DFT results

Formula & Case & Method & Remark & log10 of the defect diffusion coefficient in cm²/s for charge state +1 at 100 °C & log10 of the defect diffusion coefficient in cm²/s for charge state +1 at 200 °C & log10 of the defect diffusion coefficient in cm²/s for charge state +1 at 300 °C & log10 of the defect diffusion coefficient in cm²/s for charge state +1 at 400 °C \\
\hline
H interstitial in amorphous In-Ga-Sn-O (In:Ga:Sn = 4:1:1) & average of all samples & DD-PBE0 + transition-state theory with r2SCAN prefactors & a learned potential made the glass; the activation energy is too high, to judge by measurements on In-Ga-Zn oxides & -19.6 & -15.8 & -13.2 & -11.5 \\